Formula  Space group  System  Theory  Result
FeNi2GeO6  R3  -  r2SCAN meta-GGA  lattice constant a 4.941 Å; lattice constant c 13.51 Å
LaBiO<sub>3</sub>  No. 14  -  DFT (PBEsol)  lattice constant a 6.965 Å; lattice constant b 6.327 Å; lattice constant c 7.711 Å
MgHgZn2Te4  Fmm2  -  HSE06 hybrid DFT  lattice constant a 8.903 Å; lattice constant b 8.905 Å; lattice constant c 12.78 Å; density 5.680 g/cm³; mean distance to the nearest neighbour 2.710 Å; mean distance from Hg to its 4 nearest neighbours 2.829 Å
Sr<sub>4</sub>Ca<sub>4</sub>La<sub>8</sub>In<sub>15</sub>Sn  No. 160  -  r2SCAN meta-GGA  lattice constant a 11.17 Å; lattice constant c 27.46 Å
K<sub>4</sub>H<sub>3</sub>F  No. 221  substitutional S on the F site (S<sub>F</sub>), site fraction 1/4  r2SCAN meta-GGA  lattice constant a 5.647 Å; mean distance from the doped site to its 6 nearest neighbours 3.039 Å; change in volume per atom 6.323 %
CaW2B6  Immm  Al substituting for B (8-fold site), 1 in 18  r2SCAN meta-GGA  lattice constant a 3.127 Å; lattice constant b 7.175 Å; lattice constant c 8.635 Å; mean distance from the doped site to its 2 nearest neighbours 2.039 Å; change in volume per atom 3.584 %
Au<sub>3</sub>Ag<sub>7</sub>  No. 12  -  DFT (PBEsol)  lattice constant a 14.62 Å; lattice constant b 4.044 Å; lattice constant c 5.779 Å; density 13.36 g/cm³; mean distance to the nearest neighbour 2.861 Å; β of the conventional cell 101.7 °
stannite-type Cu<sub>2</sub>CdSiTe<sub>4</sub>  -  substitutional Zn on the Cd site (Zn<sub>Cd</sub>), site fraction 1/4  r2SCAN meta-GGA  lattice constant a 6.133 Å; lattice constant c 11.79 Å; mean distance from the doped site to its 4 nearest neighbours 2.713 Å; change in volume per atom -1.367 %
Ni<sub>3</sub>Cu  No. 65  -  DFT (PBEsol)  lattice constant a 4.930 Å; lattice constant b 6.984 Å; lattice constant c 2.456 Å
ordered BeSn<sub>0.5</sub>Si<sub>0.5</sub>P<sub>2</sub>  No. 82  -  r2SCAN meta-GGA  lattice constant a 5.262 Å; lattice constant c 10.54 Å; density 3.286 g/cm³; mean distance to the nearest neighbour 2.230 Å; shortest distance between two atoms 2.173 Å
pyrite-type PdN<sub>2</sub>  -  substitutional Cu on the Pd site (Cu<sub>Pd</sub>), site fraction 1/16  r2SCAN meta-GGA  lattice constant a 5.011 Å; mean distance from the doped site to its 6 nearest neighbours 2.172 Å; change in volume per atom -0.339 %
CaTi<sub>2</sub>O<sub>4</sub>  No. 63  substitutional Zn on the Ti site (Zn<sub>Ti</sub>), site fraction 1/12  r2SCAN meta-GGA  lattice constant a 3.072 Å; lattice constant b 9.720 Å; lattice constant c 10.02 Å; mean distance from the doped site to its 6 nearest neighbours 2.099 Å; change in volume per atom 0.035 %
ordered In<sub>0.6</sub>Al<sub>0.4</sub>P<sub>0.2</sub>Sb<sub>0.8</sub>  No. 8  -  r2SCAN meta-GGA  lattice constant a 14.67 Å; lattice constant b 4.418 Å; lattice constant c 10.82 Å; density 4.988 g/cm³; mean distance to the nearest neighbour 2.620 Å; β of the conventional cell 119.6 °
Fe<sub>6</sub>Pt<sub>3</sub>PdNi<sub>2</sub>  No. 123  substitutional Co on the Fe site (Co<sub>Fe</sub>) (site 1 of 3), 8.33% Co substitution  DFT (PBEsol)  lattice constant a 2.631 Å; lattice constant c 21.72 Å; mean distance from the doped site to its 12 nearest neighbours 2.582 Å; change in volume per atom -0.276 %
ordered Si<sub>0.5</sub>Sn<sub>0.5</sub>  No. 10  -  DFT (PBEsol)  lattice constant a 7.386 Å; lattice constant b 4.182 Å; lattice constant c 10.41 Å
Ti<sub>2</sub>Mo<sub>3</sub>Si<sub>4</sub>  No. 14  substitutional Ge on the Si site (Ge<sub>Si</sub>) (next to 4 Mo, 1 Si and 4 Ti), site fraction 1/16  r2SCAN meta-GGA  lattice constant a 6.575 Å; lattice constant b 6.641 Å; lattice constant c 6.429 Å; mean distance from the doped site to its 9 nearest neighbours 2.656 Å; change in volume per atom 0.453 %